In-Ga-O in the amorphous phase (In:Ga at. ratio 1:5), O atom (neighbours Ga at 1.85 Å (which has 4 O), Ga at 1.90 Å (4 O), Ga at 1.92 Å (5 O); 3.09 Å from the defect) at an O vacancy holding one H (charge -1; as H on metal; the missing O was bonded to 3 Ga; nearest metals Ga at 1.8 Å, Ga at 1.8 Å, Ga at 2.6 Å, Ga at 3.4 Å and Ga at 3.5 Å)
functional: LAK on r2SCAN geometries
remark: such values missed their lab check; a learned potential made the glass; metals trap two of the electrons, and in HSE06 such forms are almost never as stable as charge +1; includes a lasting rearrangement of the glass
¹⁷O quadrupolar coupling constant C_Q: -3.66 MHz
asymmetry η_Q of the quadrupole coupling tensor: 0.80

oxidation of SiH3-H at its Si-H bond by H2O2 with F⁻ ions in aqueous solution, +3 explicit H2O, [etchant] = 1 mol/L, preassociated, alternative to the lowest path, stepwise oxidation
functional: PBE0-D3(BJ)/SMD//B3LYP-D4
remark: this method missed its lab check
free energy of activation ΔG_act (25 °C, max. rise from reactants or any prior minimum): 113.9 kJ mol⁻¹

bare tetragonal SrTiO3(001), SrO-ended, ordered monolayer of the thiol C6H6S (R-SH → RS* + H*, R = phenyl, H* on a surface anion), coverage 3.3 molecules nm⁻², 1 per surface cell
functional: BEEF-vdW on rev-vdW-DF2 geometries
remark: this kind of calculation missed its lab check; such changes were mostly too negative
Φ_coated − Φ_uncoated (step in E_vac at zero band bending): 3.05 eV

bare monoclinic HfO2(001), Ru atom (bonded to 10 C) of intact adsorbed RuCp2, coverage 0.95 per nm²
functional: HSE06 ΔSCF on r2SCAN+rVV10 geometries
remark: its lab check passed, but had no case like this; the surface is metastable, as it has a lower form; its calibration, in a metal, may not carry over; a bond of the surface opens; less sure for a transition metal in a compound
E_B(Ru 3d5/2) (adsorbate-free surface E_vac = 0, calibrated to one experimental line): 286.35 eV